Computed values

formula	symmetry	case	method	density of states N(E) averaged over approximately E_F ± 0.2 eV [states/eV per atom]
TaW₃(010) slab	#65	t_film = 6.8 Å	rev-vdW-DF2	0.862